Formula; Space group; System; Method; Ionization potential (IP) [eV]
CaMn(CO3)2; R-3; (10-14) surface, ending in O over O and CaMnC2O2, from the bulk band edges; HSE; 6.7